formula; space group; system; theory; remark; result
tetragonal MoSi2; #139; unsupported 2.94-nm-thick nanosheet with (110) faces, made, 13 atomic layers thick, top surface covered by an ordered oxygen overlayer at 5.6 atoms nm⁻²; PBEsol on rescaled r²SCAN geometries; this method missed its lab check on elements' work functions; work function (mean of the top and bottom faces) 4.47 eV
non-crystalline In–Ga–Zn oxide with [In]:[Ga]:[Zn] = 1:4:1; -; O atom (neighbours Ga at 1.80 Å (which has 4 O), Ga at 1.81 Å (4 O), Ga at 2.03 Å (6 O)), melt-quench model no. 6, without defects, 1 eV smearing, energy calibration from the experimental ZnO peak position; r²SCAN with a full core hole; "such values missed their lab check; a learned potential made the glass"; "onset of the O K-edge absorption (where the cross-section reaches 0.25 Mb) 532.60 eV; centroid of the O K-edge absorption (over 528 to 548 eV) 538.87 eV; peak energy of the O K-edge absorption (1st of 2 peaks) 535.3 eV; peak energy of the O K-edge absorption (2nd of 2 peaks) 539.7 eV"
diffusion of H_i along the (11-21) twin interface in TaN (WC type); -; -; DFT (r2SCAN); not checked against measurements; segregation energy from the same defect in bulk TaN (negative if bound) -0.16 eV
hydroxylated Al2O3(0001) of the α phase, with 15.3 bridging OH groups per nm²; -; reaction O-H* + Ge(OEt)4 → O-Ge(OEt)3* + EtOH (first ligand exchange), in-plane supercell area of 1.37 nm²; r²SCAN+rVV10; this method missed its lab check on barriers; "activation barrier (from the adsorbed state) 0.35 eV; transition-state energy (relative to the separated reactants) -0.96 eV; reverse barrier (from the adsorbed products) 0.66 eV; overall barrier (largest rise from any state to a later one, desorption included) 0.87 eV"
S monomer on bare AlN(10-10); -; -; transition-state theory on HSE06//r²SCAN+rVV10 with r²SCAN+rVV10's prefactor; the same calculation in r2SCAN+rVV10 missed its lab check on barriers; "rate per path of hopping in the easiest direction (25 °C) 5.8e-16 s⁻¹; rate per path of hopping in the easiest direction (100 °C) 2.9e-10 s⁻¹; rate per path of hopping in the easiest direction (250 °C) 0.00094 s⁻¹; rate per path of hopping in the easiest direction (400 °C) 3.8 s⁻¹"
isolated Zr adatom on Os(0001) at an A step (square microfacet); -; -; r²SCAN+rVV10; this method missed its lab check on metal adatoms; adsorption energy at the step's foot, from the free atom (negative if bound) -8.498 eV
cubic MgO; #225; Re_Mg center, net magnetization 1 μB (q = 0), 0 μB (q = -1); DD-r²SCAN; such values missed their lab check; "vertical emission energy if radiative (electron capture at charge 0) 0.62 eV; vertical photoionization energy (electron release from charge -1) 3.10 eV; vertical emission energy if radiative (hole capture at charge -1) 5.52 eV; vertical photoionization energy (hole release from charge 0) 8.00 eV"
formation of GeH2ClSiHCl2 from SiHCl3 and GeH2 via gas-phase insertion; -; -; transition-state theory with Eckart tunneling on PW6B95-D3(BJ)//ωB97X-D3(BJ); "the same calculation in ωB97M-V missed its lab check on rates; may be far slower at low pressure"; "log10 of the rate constant in cm³ molecule⁻¹ s⁻¹ (100 °C, high-pressure limit) -14.2; log10 of the rate constant in cm³ molecule⁻¹ s⁻¹ (200 °C, high-pressure limit) -14.2; log10 of the rate constant in cm³ molecule⁻¹ s⁻¹ (300 °C, high-pressure limit) -14.1; log10 of the rate constant in cm³ molecule⁻¹ s⁻¹ (400 °C, high-pressure limit) -14.0"
cubic Sc2O3; Ia-3; vacancy of Sc next to interstitial H, charge 0, C1 symmetry, local vibrational mode: the highest of 4, mainly a stretch of O-H; RPBE at r²SCAN's lattice; rough, as the stretch pulls hard on its neighbours; harmonic wavenumber 3306 cm-1
H-covered Si0.25Ge0.75(001)-2×1, strained to the lattice of Si (−3.0%); -; reaction H* + H* → H2(g) (recombinative desorption) at neighbouring atoms of two dimers in one row (Si-H and Si-H), in-plane supercell area of 2.36 nm²; RPBE//r²SCAN+rVV10; "r2SCAN+rVV10 missed its lab check on barriers; one random arrangement of the alloy"; overall barrier (largest rise from any state to a later one, desorption included) 2.18 eV
cubic Ni3Si; #221; In solute, rich limits from the elemental reference phases or the onset of spontaneous vacancy formation, neglecting secondary compound phases; RPBE on r²SCAN geometries; "the same calculation in r2SCAN missed its lab check; this route is in doubt"; "equilibrium activation energy of diffusion by Ni vacancies, from its most stable site (Ni-rich) 3.69 eV; equilibrium activation energy of diffusion by Ni vacancies, from its most stable site (Si-rich) 1.46 eV"
substitutional Si–Se vacancy complex, with Si at the W site, in freestanding monolayer 2H-WSe2; -; -; hybrid DFT (HSE06); -; "most stable charge with Fermi level in mid gap 0.00 e; highest stable charge 1 e; lowest stable charge -1 e"
hydroxylated hexagonal La2O3(0001), with 10.0 OH per nm²; -; "surface O atom (bonded to 2 H and 2 La; donating 2 H bonds to O; 0.3 Å above the adsorbate-free surface's top heavy atom) beside intact adsorbed hexafluoroacetylacetone (enol), coverage 0.83 per nm²"; HSE06 ΔSCF on r²SCAN+rVV10 geometries; "its lab check passed, but had no case like this; one of several forms of this termination; the surface is metastable, as it has a lower form; the substrate's O line converged slowly; a bond of the surface opens; a little less sure, as it converged slowly"; core-level O 1s binding-energy shift (relative to the substrate's own line) 4.58 eV
tetragonal InAlP2; #115; Hf_Al center; DD-RSH-CAM; "spin-orbit coupling matters here, and is left out; less sure for a partly filled d or f shell; a lower state may be missing; this method missed its lab check"; "transition level above valence band (+1/0) 1.80 eV; transition level below conduction band (+1/0) 0.57 eV"
beta-Si3N4; #176; nearest-neighbor H_i–O_N pair, N site with 3 Si ligands, mean bond length 1.74 Å, net spin moment 1 μB when the charge is -1 and 0 μB when it is -2, metastable geometry at charge -1; hybrid DFT (HSE06); "one charge is never the lowest (negative U); it has rearranged away from the named sites; the pair isn't bound at some charges"; "mass-weighted displacement ΔQ between the charge states (-1/-2) 5.15 amu^½ Å; largest displacement of an atom between the charge states (-1/-2) 0.92 Å"
TiI2(a) → TiI(a) + I(a) on Ti5Si3(0001)-Si/Ti; -; -; harmonic transition-state theory on r²SCAN+rVV10//rev-vdW-DF2; "the same calculation in rev-vdW-DF2 missed its lab check on barriers; run without spin, with rev-vdW-DF2's change with spin added; the program warned about an electronic state"; log10 of the backward rate constant in s⁻¹ (300 °C, per site at unit coverages) 7.0